Computed values

When a sheet of Ga3In3S3SeTe2 is calculated with PBEsol (remark: doubtful: the cell and its end members may not have kept one structure), the E_mix (reference: InGaSSe and InGaSTe sheets of the same type) is -3.267 meV atom⁻¹.
We ran HSE06 on a sheet of Ga3In3S3Se2Te (remark: doubtful: it includes the strain energy of another functional's geometry) and found that its E_mix (reference: InGaSSe and InGaSTe sheets of the same type) is -2.788 meV atom⁻¹.